Compound	Case	Functional	Remark	Result
NiSi2/Si(110), with P segregated at the interface	-	DFT-r2SCAN	-	energy per unit interface area 0.77 J/m²
Pbcn Mo2C(010)/Pm-3n Nb3Au(110)	-	r²SCAN+rVV10	-	work of separation W_sep 5.12 J/m²; shortest distance across the interface 2.14 Å; work function of Mo2C minus that of Nb3Au 0.17 eV
Pb-terminated PbTiO3(100)/Al(111) interface	-	r²SCAN+rVV10	-	separation between the metal and substrate slabs 2.72 Å
bilayer with MoSeTe on top of MoSe2	-	r²SCAN+rVV10	-	Eb 17.39 meV/Å²; separation between the two sheets 3.737 Å; interface dipole energy -0.089 eV
Fd-3m TiW(110) [bcc (110)]/I4_1/amd LuVO4(100)	-	r²SCAN+rVV10	-	shortest distance across the interface 1.93 Å; interface dipole potential -0.22 eV
In0.5Al0.5As/In0.5Ga0.5As(001) heterojunction with an interfacial Cu interstitial	0.72×10¹⁴ per cm²	DFT-r2SCAN	-	bulk-to-interface segregation energy ΔE_seg (In0.5Ga0.5As bulk reference) -0.01 eV; bulk-to-interface segregation energy ΔE_seg (In0.5Al0.5As bulk reference) -0.03 eV
P-3m1 La2O2S(01-11) on P-3m1 La2O2Se(01-11)	-	r²SCAN+rVV10 with HSE06 band edges	-	VBO (La2O2S relative to La2O2Se) -0.80 eV; CBO (La2O2S relative to La2O2Se) 0.02 eV
Cmc2_1 BaZnF4(010)/P3m1 CuScS2(11-20) interface	-	r²SCAN+rVV10 with HSE06 band edges	-	VBO (BaZnF4 relative to CuScS2) -5.08 eV; CBO (BaZnF4 relative to CuScS2) 0.23 eV
bilayer with MoxW1−xSe2 (x = 0.25) on top of WS2	-	r²SCAN+rVV10 with HSE06 band edges	this method failed a lab check: barrier for holes	VBO (WS2 relative to Mo0.25W0.75Se2) -0.494 eV
I4/mmm NbGa3(001)/P-3m1 HfS2(0001)	-	r²SCAN+rVV10	-	shortest distance across the interface 2.51 Å; interface dipole potential -0.72 eV
Ni2In3/AlGaN2(000-1)	-	r²SCAN with HSE06 band edges	this method failed its lab check	Schottky barrier height for electrons 2.54 eV; Schottky barrier height for holes 1.65 eV
Fm-3m Ca(100)/P4/nmm SrHBr(001)	-	r²SCAN+rVV10	-	shortest distance across the interface 3.06 Å; interface dipole potential 0.33 eV
amorphous La0.9Zn0.1O1.45 on Ga2AsP	-	dielectric-dependent PBE0	a learned potential made the glass; this method failed its lab check	calculated gate dielectric bandgap 5.144 eV
Fd-3m TiW(100) [bcc (100)]/Pnnm OsAs2(101)	-	r²SCAN+rVV10	-	shortest distance across the interface 2.51 Å; interface dipole potential -0.65 eV
P41212 TeO2(100) on Pnma GeSe(100)	-	r²SCAN+rVV10	-	work of separation W_sep 0.36 J/m²; shortest distance across the interface 3.10 Å; interface dipole potential 0.25 eV
P6/mmm CoSn(10-10)/P-6m2 WC(11-20)	-	r²SCAN+rVV10	-	work of separation W_sep 3.58 J/m²; shortest distance across the interface 2.04 Å; work function of CoSn minus that of WC -0.41 eV